Computed values

* InAl3P4 in P-43m, Pb on In's site, an ordered alloy: DFT (r2SCAN) unpaired electrons (charge +1) 0.0, unpaired electrons (charge 0) 1
* zinc monoxide (ZnO), Pb-on-Zn substitution, uncharged: DFT (r2SCAN) distance from Pb to O (the 3 nearest O) 2.30 Å, stretching force constant between Pb and O (the 3 nearest O) 6.2 eV/Å², distance from Pb to O (the 4th nearest O) 2.37 Å, stretching force constant between Pb and O (the 4th nearest O) 4.4 eV/Å²
* a shorted capacitor of polar (Pca21) Hf0.5Zr0.5O2 (001) between Ti-ended TiN(111) electrodes, 8 cation planes thick, ordered alloy, rock-salt TiN strained to fit the film, abrupt single-domain model, polarization counted from cubic fluorite, with Pt in place of the metal of the electrode's first plane at its top interface, polarized away from the top interface: TASK on r2SCAN+rVV10 geometries (remark: not checked against measurements; an electrode reconstructed; the film became distorted at an interface) out-of-plane electric field in the film (negative if it opposes the polarization) -12.9 MV/cm
* α-cristobalite SiO2(101) with 4.9 single silanols per nm², Cr atom (in CrHO3; bonded to 3 O, and to O of the surface) of the adsorbed product of the step O-CrO2Cl* + H2O → O-CrO2(OH)* + HCl (earlier: CrO2Cl2 binds at O-H and loses Cl as HCl), coverage 0.61 per nm²: PBEsol ΔSCF on r2SCAN+rVV10 geometries (remark: not checked against measurements; the product may have lower forms; less sure, as electrons probably drifted into a level that the hole pulls down; less sure for a transition metal in a compound) core-level Cr 2p3/2 binding-energy shift (relative to Cr bonded to 2 O and 2 Cl in gaseous CrO2Cl2) -1.05 eV
* A-type lanthanum sesquioxide, complex formed by a N-on-O substitution and a N-on-O substitution, charge +2, spin 1, on the O site with 6 La at a mean 2.73 Å and the O site with 4 La at a mean 2.39 Å, about Cs symmetry, nucleus: La with 6 O at 2.31 to 2.75 Å and 1 N at 2.70 Å, 2.7 Å from the atom with the most spin: DD-PBE0 on HSE06 geometries net spin on the atom (in its Voronoi cell) 0.029 electrons
* interstitial O near the interface of SiO2 on Si0.5Ge0.5(001) strained to Si, 1.7 Å into the Si0.5Ge0.5 from interface 1, bonded to 2 Si at charge 0, bonded to 3 Si at charge -2, Fermi level at the VBM of Si0.5Ge0.5, against O2 molecules: DFT (r2SCAN) (remark: one site in one model; not checked against measurements) formation energy (charge 0) -4.52 eV
* hafnium(IV) oxide (HfO₂) in No. 29, W-on-Hf substitution, net spin moment: 3 μB for charge -1, 2 μB for charge -2: hybrid DFT (HSE06) (remark: one charge is never the lowest (negative U)) mass-weighted displacement ΔQ between the charge states (-1/-2) 5.02 amu^½ Å, largest displacement of an atom between the charge states (-1/-2) 0.36 Å
* NH₃-promoted aqueous hydrolysis of the Si-H bond of the native-oxide-on-silicon model cluster Si(OSiH₃)(SiH₃)₂-H, associative pathway, 3 additional explicit waters, etchant concentration 1 mol/L: ωB97M-V/SMD//B3LYP-D4 (remark: this method missed its lab check) Gibbs energy barrier at 25 °C (largest rise from the reactants or any minimum reached first) 67.4 kJ/mol, log10 of the Eyring rate per bond in s⁻¹ (25 °C, 1 mol/L of etchant) 1.0, log10 of the second-order Eyring rate constant per bond in L mol⁻¹ s⁻¹ (25 °C, dilute limit) 1.0
* Ir-site Mn at the commensurate IrAl(110)/TaN(0001) heterointerface, with TaN in the WC structure type and Ta-terminated, one solute atom per 1.14 nm², with TaN strained -0.4% and -4.2% to fit a 9:16 surface-cell match at 5.9° rotation: DFT (r2SCAN) (remark: not checked against measurements; an idealized interface, with no sites tried inside the TaN; the host has moments that may be an artifact; the conductor would break within itself first) free-surface segregation energy from a substitutional site in bulk IrAl (negative if bound) (solute on the IrAl fracture surface) -0.35 eV
* aqueous silicon–hydrogen bond oxidation in the Si(GeH₃)(SiH₃)₂–H cluster model of SiGe with H₂O₂ as the oxidant, 3 more waters included explicitly, 1 mol dm⁻³ etchant, oxidation proceeds stepwise: ωB97M-V/C-PCM//B3LYP-D4 (remark: this method missed its lab check) Gibbs energy of the reactant complex relative to the separated reactants (25 °C) 41.2 kJ/mol, Gibbs energy of the intermediate relative to the separated reactants (adduct, 25 °C) 110.3 kJ/mol, Gibbs energy of the second transition state relative to the separated reactants (H-O forms, Si-H breaks and O-O breaks, 25 °C) 145.4 kJ/mol, Gibbs energy of the product complex relative to the separated reactants (25 °C) -375.1 kJ/mol
* amorphous phase of In-Ga-Zn-O with 2:3:1 cation stoichiometry, nearest metal to an H on metal at an O vacancy holding one H (charge -1; with two electrons trapped on metals): HSE06 ΔSCF on r2SCAN geometries (remark: not checked against measurements; a learned potential made the glass; some sites may ionize in a larger cell; some sites include a lasting rearrangement of the glass; most sites are probably less stable than at charge +1) scatter (1σ) of the core-level Zn 2p binding-energy shift (over 4 sites where that is Zn) 0.40 eV
* the reaction MoH2(Cp)* → MoH(Cp)* + H* on Mo/Si-terminated tetragonal MoSi2(110): rev-vdW-DF2 (remark: this method puts whole depositions too far uphill) reaction energy (each species adsorbed separately) -0.13 eV
* adsorbate-free Ag(111) surface, ordered monolayer of the carboxylic acid C7H5F9O2 (R-COOH → RCOO* + ½ H2, R = 1H,1H,2H,2H-perfluorohexyl), coverage 2.78 molecules nm⁻², 1 per surface cell: optB88-vdW on rev-vdW-DF2 geometries (remark: this kind of calculation missed its lab check; such changes were mostly too negative; noisy by about 0.05 eV) change in work function on coating 1.21 eV
* molybdenum monocarbide (MoC) in No. 187, W in solid solution, rich limits from the elemental reference phases or the onset of spontaneous vacancy formation, neglecting secondary compound phases: DFT (r2SCAN) (remark: this method missed its lab check) equilibrium activation energy of diffusion by Mo vacancies, from its most stable site (Mo-rich) 9.39 eV, equilibrium activation energy of diffusion by Mo vacancies, from its most stable site (C-rich) 8.96 eV
* amorphous oxide of In and Ga in the atomic ratio 1:5, O atom (bonded to 1 In and 2 Ga; 3.88 Å from the defect) at an O vacancy (charge +2; the missing O was bonded to 3 Ga; nearest metals Ga at 1.8 Å, Ga at 2.0 Å, Ga at 2.3 Å, Ga at 2.5 Å and Ga at 3.2 Å): HSE06 on r2SCAN geometries (remark: such values missed their lab check; a learned potential made the glass; includes a lasting rearrangement of the glass) quadrupole coupling C_Q of ¹⁷O 4.56 MHz
* an N dangling bond (backed by three Ga) with Se in place of the N near the interface of Si3N4 on the polar faces of Al0.25Ga0.75N, 1.0 Å into the Al0.25Ga0.75N from interface 2, the N face, (000-1), of Al0.25Ga0.75N against Si3N4: HISS (remark: one site in one model; not checked against measurements) passivation reaction energy (negative if exothermic) exchanging atoms with trigonal Se and N2 molecules (Fermi level at mid-gap of Al0.25Ga0.75N) -0.57 eV
* bare W(110) slab, C atom (bonded to H and 2 C, and to 3 W of the surface) of intact adsorbed tricarbonyl(1,3-cyclohexadiene)ruthenium, 0.88 nm⁻² coverage: RPBE ΔSCF on r2SCAN+rVV10 geometries (remark: its lab check passed, but had no case like this; partly dissociated, with a bond stretched by over 18%) core-level C 1s binding energy (from the Fermi level, calibrated to one measured line) 284.92 eV
* the reaction CoCp(CO)2* → Co(CO)2* + (Cp)* on Si-terminated CoSi2(111) precovered with 2.0 (Cp) per nm², 1.49 nm² cell: optB88-vdW//rev-vdW-DF2 (remark: the same calculation in rev-vdW-DF2 missed its lab check on clean surfaces' barriers; the layer rearranges into a higher form than its reference, and a lower one may exist; the search may have missed a lower arrangement of the layer; any barrier to entering the layer is left out; DFT didn't follow the whole path) energy of the transition state relative to the gas-phase reactant -0.30 eV
* Al₂O₃/GaN(0001) interface with a nearby nitrogen vacancy, Ga-face GaN(0001)/Al₂O₃, interface no. 1, 1.5 Å on the GaN side: HISS (remark: one site in one model; the defect moves or rebonds away from this site; includes a wider rearrangement of the stack; a lower state of another sort isn't counted; the same calculation in HSE06 missed its lab check) transition level above valence band of GaN (+3/+1) 1.91 eV
* amorphous oxide of Ga and Zn in the atomic ratio 5:1, O atom (bonded to 2 Ga and 1 Zn; 3.69 Å from the defect) at an O vacancy holding two H (charge +2; as one H on metal and a hydroxyl; the missing O was bonded to 3 Ga; nearest metals Ga at 1.8 Å, Ga at 1.8 Å, Ga at 2.5 Å, Ga at 3.3 Å and Ga at 3.4 Å): LAK on r2SCAN geometries (remark: such values missed their lab check; a learned potential made the glass) quadrupole coupling C_Q of ¹⁷O 4.87 MHz
* amorphous phase of In-Ga-Zn-O with 1:2:1 cation stoichiometry, O atom (bonded to 1 In, 2 Ga and 1 Zn; 3.70 Å from the defect) at an O vacancy (charge +2; the missing O was bonded to 2 Ga and 1 Zn; nearest metals Ga at 2.5 Å, Zn at 2.7 Å, Ga at 2.7 Å, Ga at 2.9 Å and Ga at 3.1 Å): DFT (r2SCAN) (remark: such values missed their lab check; a learned potential made the glass) quadrupole coupling C_Q of ¹⁷O 1.43 MHz, field-gradient asymmetry η 0.63
* amorphous phase of In-Ga-Zn-O with 5:1:3 cation stoichiometry, In atom (bonded to 6 O; 3.61 Å from the defect) at an O vacancy holding one H (charge -1; as H on metal; the missing O was bonded to 1 In, 1 Ga and 1 Zn; nearest metals Zn at 1.5 Å, In at 2.1 Å, Ga at 2.5 Å, Zn at 3.3 Å and Zn at 3.4 Å): HSE06 on r2SCAN geometries (remark: such values missed their lab check, which had only other elements; a learned potential made the glass; it may ionize in a larger cell; metals trap two of the electrons, and in HSE06 such forms are almost never as stable as charge +1; the sign means little, as η is near 1) quadrupole coupling C_Q of ¹¹⁵In 127 MHz
* HfZrO4 in Pc, Ti on Hf's site next to interstitial H, polar orthorhombic phase, Hf and Zr in alternate (001) planes, charge -3, C1 symmetry, local vibrational mode: the 2nd highest of 3: PBEsol at r2SCAN's lattice harmonic wavenumber 1327 cm-1
* Ga dangling bond back-bonded to three N atoms near the Al₂O₃/Al₀.₂₅Ga₀.₇₅N(0001) interface, 0.9 Å into the Al0.25Ga0.75N from interface 1, the Ga face, (0001), of Al0.25Ga0.75N against Al2O3, total charge 0, reaction: among the atoms of Ga-F + H2O, a step that breaks Ga-F, O-Al, Al-F and O-H and forms O-H, Al-O and Al-F: HISS + transition-state theory with a kT/h prefactor (remark: one path at one site in one model; a more direct path may be much lower; the reactants have a lower arrangement; not checked against measurements) log10 of the zero-point-corrected forward rate per second (at 125 °C) 3.5, log10 of the zero-point-corrected forward rate per second (at 400 °C) 7.5